compound	space group	system	theory	remark	result
YGaS3	Ama2	S on Ga's site, in the growth that favours it most	r²SCAN+rVV10 with HSE06 band edges	further charges may be stable	E$_{f}$(q = +3, E$_{F}$ = E$_{VBM}$) -0.36 eV; E$_{f}$(q = +2, E$_{F}$ = E$_{VBM}$) 0.35 eV; E$_{f}$(q = +1, E$_{F}$ = E$_{VBM}$) 0.90 eV; E$_{f}$(q = 0, E$_{F}$ = E$_{VBM}$) 1.65 eV; E$_{f}$(q = -1, E$_{F}$ = E$_{VBM}$) 2.73 eV; E$_{f}$(q = -2, E$_{F}$ = E$_{VBM}$) 5.03 eV
monoclinic MgPSeS$_{2}$(0 0 1) slab	C2/m	terminated by Se over 2 S, from the bulk band edges	r²SCAN+rVV10	-	electron affinity 3.75 eV
pyroxmangite (MnSiO$_{3}$)	-	Mn vacancy (Va$_{\mathrm{Mn}}$) diffusion, ion charge: 2, path: the easiest	HSE06 on a learned potential's paths	-	barrier height for migration 1.00 eV
bixbyite Y$_{2}$O$_{3}$	-	N–N defect pair (N$_{\mathrm{O}}$–N$_{\mathrm{O}}$)	PBE0	N_O–N_O(+4) may not be converged; the host may rearrange around N_O–N_O(+4)	(3+/4+) CTL above the VBM 1.15 eV
kesterite SnZnAg$_{2}$Te$_{4}$	-	vacant Ag site, 2a position with (x, y, z) = (0, 0, 0)	HSE06	-	(-/0) CTL above the VBM 0.04 eV; (-/0) CTL below the CBM 0.84 eV
monoclinic PuBr$_{3}$	C2/m	-	r²SCAN+rVV10	-	exfoliation energy 15.3 meV/Å²; exfoliation energy per atom 72 meV per atom; ionisation energy I of the free-standing layer 6.01 eV; single-layer electron affinity 5.36 eV
zinc-blende GaP	F-43m	N on P's site next to a vacancy of P	HSE06	N_P–v_P can rearrange into a lower defect	(+/3+) CTL above the VBM 0.20 eV; (+/3+) CTL below the CBM 2.04 eV; (-/+) CTL above the VBM 1.11 eV; (-/+) CTL below the CBM 1.13 eV
tetragonal In$_{2}$GeSe(1 0 1) slab	I$\bar{4}$2d	terminated by a half-occupied layer of In over Se	r²SCAN+rVV10	-	energy of filled surface states above the top of the valence band 0.32 eV; half the trace of the surface stress tensor (tensile positive) 1.4 N/m
HfGe2O6	C2/c	(110) surface, ending in O over O and Hf	r2SCAN	-	change in distance of the outermost O atoms from the slab midplane on relaxation 0.15 angstrom
c-Si	-	Li–B defect pair (Li$_{\mathrm{i}}$–B$_{\mathrm{Si}}$)	HSE06	-	binding energy (energy released on pairing) for p-type limit, E$_{F}$ = E$_{v}$ 0.49 eV; binding energy (energy released on pairing) for E$_{F}$ = E$_{v}$ + E$_{g}$/2 0.49 eV; binding energy (energy released on pairing) for n-type limit, E$_{F}$ = E$_{c}$ 0.49 eV; binding energy (energy released on pairing) for neutral defects 1.63 eV
monoclinic ZnMg$_{2}$Te$_{3}$(0 1 0) slab	Cc	terminated by MgZnTe$_{2}$ over MgTe, from the bulk band edges	HSE06	-	ionization potential (IP) 6.16 eV
InGaZnO4	P2/m	Al on Zn's site next to a vacancy of Ga, an ordered alloy	HSE06	the host may rearrange around Al_Zn–v_Ga(+1); Al_Zn–v_Ga can rearrange into a lower defect; the host may rearrange around v_Ga(0); v_Ga can rearrange into a lower defect	binding energy (energy released on pairing) for Al$_{\mathrm{Zn}}^{+}$ + Va$_{\mathrm{Ga}}^{0}$ -> (Al$_{\mathrm{Zn}}$–Va$_{\mathrm{Ga}}$)$^{+}$ 0.73 eV
rhombohedral RhTe$_{6}$Br$_{3}$(11$\bar{2}$0) slab	R$\bar{3}$c	terminated by Br over Te$_{2}$Br$_{2}$, from the bulk band edges	HSE06	-	electron affinity 4.66 eV
CaGa2As2	R-3m	C on As's site	r²SCAN with HSE06 band edges	-	(-/0) CTL above the VBM 0.01 eV; (-/0) CTL below the CBM 0.39 eV
monoclinic La$_{6}$As$_{3}$PS$_{2}$(0 0 1) slab	C2/m	terminated by La over S	r²SCAN+rVV10	-	WF 2.91 eV
trigonal Hf$_{2}$S(10$\bar{1}$0) slab	P$\bar{3}$m1	terminated by S over Hf	r2SCAN	-	WF 4.81 eV